First-principles data

When MgNi₂O₄ in No. 8 is calculated with r²SCAN+U, the occupation n_3d per Ni atom is 8.1, the centroid of the occupied Ni 3d PDOS (E_VBM = 0) is -3.78 eV, the occupation n_2p per O atom is 5.1 and the centroid of the occupied O 2p PDOS (E_VBM = 0) is -3.69 eV.
When SrScIn₄O₈ in No. 160 is calculated with r2SCAN meta-GGA, the occupation n_3d per Sc atom is 1.1, the centre of gravity of the occupied Sc 3d states with respect to the Fermi energy is -5.48 eV, the occupation n_5s per In atom is 0.7, the centre of gravity of the occupied In 5s states with respect to the Fermi energy is -6.99 eV, the occupation n_5p per In atom is 0.7 and the centre of gravity of the occupied In 5p states with respect to the Fermi energy is -5.75 eV.
We ran r2SCAN meta-GGA on Sc₂PtGe in No. 11 and found that its occupation n_4p per Ge atom is 3.4 and its centre of gravity of the occupied Ge 4p states with respect to the Fermi energy is -2.66 eV.
We ran r2SCAN meta-GGA on pyrargyrite (Ag3SbS3) in R3c and found that its occupation n_4d per Ag atom is 9.8, its centroid of the occupied Ag 4d PDOS (E_VBM = 0) is -3.92 eV, its occupation n_5s per Sb atom is 1.8, its centroid of the occupied Sb 5s PDOS (E_VBM = 0) is -9.14 eV, its occupation n_5p per Sb atom is 2.5 and its occupation n_3p per S atom is 4.8.
When BiMgTiO5 in P21/c is calculated with r2SCAN meta-GGA, the occupation n_2p per O atom is 5.0 and the centre of gravity of the occupied O 2p states with respect to the Fermi energy is -3.03 eV.
When NiRh₂Te₂ in No. 72 is calculated with r2SCAN meta-GGA, the occupation n_3d per Ni atom is 8.9, the centre of gravity of the occupied Ni 3d states with respect to the Fermi energy is -1.98 eV, the occupation n_4d per Rh atom is 8.4, the centre of gravity of the occupied Rh 4d states with respect to the Fermi energy is -2.39 eV, the occupation n_5s per Te atom is 1.7 and the centre of gravity of the occupied Te 5s states with respect to the Fermi energy is -12.67 eV.
We ran r2SCAN meta-GGA on Ba₃Sr₃InGa₂ in No. 189 and found that its occupation n_5p per Ba atom is 6.0, its centre of gravity of the occupied Ba 5p states with respect to the Fermi energy is -14.22 eV, its occupation n_5s per In atom is 1.6, its centre of gravity of the occupied In 5s states with respect to the Fermi energy is -4.94 eV, its occupation n_5p per In atom is 3.7 and its centre of gravity of the occupied In 5p states with respect to the Fermi energy is -0.79 eV.
When YSc₂Zr in No. 38 is calculated with r2SCAN meta-GGA, the occupation n_4d per Y atom is 2.3, the centre of gravity of the occupied Y 4d states with respect to the Fermi energy is -1.01 eV, the occupation n_3d per Sc atom is 1.8, the centre of gravity of the occupied Sc 3d states with respect to the Fermi energy is -0.82 eV, the occupation n_4d per Zr atom is 3.1 and the centre of gravity of the occupied Zr 4d states with respect to the Fermi energy is -0.94 eV.
We ran r²SCAN+rVV10 on MgMnSe₂ in No. 33 and found that its occupation n_3d per Mn atom is 5.3, its centroid of the occupied Mn 3d PDOS (E_VBM = 0) is -2.12 eV, its occupation n_4p per Se atom is 5.3 and its centroid of the occupied Se 4p PDOS (E_VBM = 0) is -2.07 eV.
When Fe2ScCl8 in Cm is calculated with r²SCAN+U+rVV10, the occupation n_3d per Fe atom is 6.0, the centroid of the occupied Fe 3d PDOS (E_VBM = 0) is -5.01 eV, the occupation n_3d per Sc atom is 1.5, the occupation n_3p per Cl atom is 5.5 and the centroid of the occupied Cl 3p PDOS (E_VBM = 0) is -2.81 eV.
When Ba6InI5 in C2/m is calculated with r²SCAN+rVV10, the occupation n_5p per Ba atom is 6.0, the centre of gravity of the occupied Ba 5p states with respect to the Fermi energy is -14.99 eV, the occupation n_5s per In atom is 1.6, the centre of gravity of the occupied In 5s states with respect to the Fermi energy is -4.67 eV, the occupation n_5p per In atom is 4.0 and the centre of gravity of the occupied In 5p states with respect to the Fermi energy is -0.65 eV.
When Sr₂AlSnTe₅ in No. 36 is calculated with r²SCAN+rVV10, the occupation n_3p per Al atom is 1.9, the occupation n_5s per Sn atom is 1.7, the centre of gravity of the occupied Sn 5s states with respect to the Fermi energy is -6.46 eV, the occupation n_5p per Sn atom is 2.1, the occupation n_5s per Te atom is 1.8 and the centre of gravity of the occupied Te 5s states with respect to the Fermi energy is -10.93 eV.